formula & symmetry & method & remark & ΔH$_{mix}$ relative to RbClF (I4/mmm) and KClF (I4/mmm) [meV/atom] \\
\hline
ordered K$_{0.25}$Rb$_{0.75}$ClF & Amm2, orthorhombic & WC & doubtful: it includes the strain energy of another functional's geometry & 3.448 \\
K3RbCl4F4 & Amm2 & r2SCAN+rVV10 & - & 5.343 \\